Computed values

Crystal & Symmetry & System & Method & Average volume per atom [Å³/atom] \\
\hline
AgCu$_{4}$Ir & P3m1 & +1% uniaxial strain along [11-20] & HISS & 13 \\